First-principles data

Tersoff (force field) predicts that GeSi₅ (space group P2/c) (+2% biaxial strain in the (001) plane) has an energy relative to the unstrained cell of 7.154 meV/atom and a mean in-plane stress, positive in tension of 2.756 GPa. r2SCAN predicts that HgCdBeSe₃ (space group P3m1) (on the lattice of BeCdHgS3) has a mean distance to the nearest neighbour of 2.332 Å and a mean distance from the Se site to its first shell of neighbours of 2.397 Å. PBEsol gives GaPb₂BaO₄F (space group I4/mcm) an electron effective mass of 0.31 m_e. HSE06 predicts that alpha-cristobalite germania (+0.8% biaxial strain in the (100) plane) has an electron effective mass of 0.46 m_e. r2SCAN+SOC gives Zr₅Se₄ (space group I4/m) a volume of 22.2 Å³/atom. HSE06 gives CdMgS₂ (space group P3m1) a formation energy of -1.18 eV/atom. MACE-MPA-0 (machine-learned potential) predicts that SnHf₂SiO₈ (space group P2/m) has a shear modulus (Hill average) of 96.09 GPa, a Young's modulus (Hill average) of 248.1 GPa, a Poisson's ratio (Hill average) of 0.291, a longitudinal speed of sound in a polycrystal of 6.534 km/s, a transverse speed of sound in a polycrystal of 3.546 km/s and an elastic Debye temperature of 522.8 K. HSE06 predicts that PdGeS (space group Pca2₁) (+1.5% biaxial strain in the (010) plane) has a calculated smallest direct gap of 0.817 eV, a median energy of the optical transitions of 2.870 eV, an energy relative to the unstrained cell of 6.163 meV/atom and a mean in-plane stress, positive in tension of 3.837 GPa. HSE06 predicts that In₃B₂As₅ (space group Imm2) has a formation energy of -0.03 eV/atom. HSE06+D3 predicts that InGa3B4Se8 (space group P3m1) has a calculated band gap of 0.86 eV. LDA predicts that antimony oxysulfide (space group C2/m) has an electron effective mass of 0.37 m_e. r2SCAN+SOC predicts that BiIn₂AuSe₂ (space group I4̄m2) has a density of states within about 0.2 eV of the Fermi level of 0.100 states/eV per atom.